Calculations on InYB2N4 (Cm) with HSE06@PBE yield a calculated Eg (direct) of 1.878 eV.

Calculations on α-WP2 with SCAN yield a density of states N(E) averaged over approximately EF ± 0.2 eV of 0.254 states/eV per atom.

Calculations on LiAgIn2S4 (I-4) with PBEsol yield a volumetric mass density of 4.249 g/cm³, a mean distance to the closest neighbouring atom of 2.443 angstrom, a unit-cell edge length a of 5.742 angstrom, a unit-cell parameter c of 11.21 angstrom and an average of the 4 shortest interatomic distances from the S site of 2.467 angstrom.

Calculations on NbVBa2O6 (P4/mmm) (uniaxial [001] strain of -1.5%) with MS2 (remark: doubtful) yield a largest atomic spin magnetic moment of 1.583 μB.

With PBE+D3(BJ), we obtain for tetradymite-type Sb2SeTe2 (R-3m) ((0001) in-plane biaxial strain of -0.8%) an E_strain of 0.955 meV per atom and an average in-plane stress (σxx + σyy)/2 (tensile > 0) of -0.641 GPa.

Calculations on Ga2TlAs3 (I-4m2) with LDA yield a min. optical phonon freq. at Γ (imag. as negative) of 39.09 cm^-1.

Calculations on Al2Co (P-3m1) with PBEsol yield a net magnetic moment μ of 0.1 Bohr magnetons per atom.

With PBEsol, we obtain for CsCaH3 (Pm-3m) (remark: without LO-TO splitting) a maximum zone-center phonon frequency (no LO-TO splitting) of 1048 cm^-1.